Q: What does PBE+U give for CsNiSO4 [Pnma]?
A: The magnetic moment is 0.14 μB per atom.

Task: estimate the LDA (VWN) result for ordered Sc0.5In0.5N [P3m1].
Answer: electron effective mass m* 0.21 m₀

Task: estimate the PET-OMat-S (machine-learned potential) result for TiCoCu [Imma].
Answer: lowest zone-center optical phonon frequency (negative if imaginary) -77.76 cm-1

Q: What does PET-OMAD-S (machine-learned potential) give for L12 LuAl3 (+2% equibiaxial strain in (001))?
A: The strain energy Es is 4.804 meV atom⁻¹ and the mean in-plane normal stress in the tension-positive convention is 2.372 GPa.

Task: estimate the PBEsol result for Li4In2GaAs [R-3m] (ε = +1.6% along [11-20], all other strain components zero).
Answer: average nearest-neighbour interatomic distance 2.726 Å, distance from arsenic to the closest atom in its first coordination shell 2.654 Å and longest As bond length in the first coordination shell 2.813 Å

Q: What does PBEsol give for HfWN2 [Imm2] (remark: doubtful: it includes the strain energy of another functional's geometry)?
A: The formation energy per atom is -1.01 eV atom⁻¹.

Task: estimate the PBEsol result for L11 NiCu.
Answer: average band velocity magnitude at EF 3.515 10⁵ m/s and largest on-site spin moment 0.202 μB

Q: What does LDA give for fluorite-type CoSi2 [Fm-3m] (+0.8% equibiaxial strain in (110))?
A: The D_calc is 5.131 g cm⁻³, the average nearest-neighbour interatomic distance is 2.291 Å, the distance from cobalt to the closest atom in its first coordination shell is 2.291 Å, the longest Co bond length in the first coordination shell is 2.300 Å and the εzz (z normal to the (110) plane) is -0.723 %.
Experimentally, unstrained CoSi2 (cubic, Fm-3m) has a density of 5 g/cm³.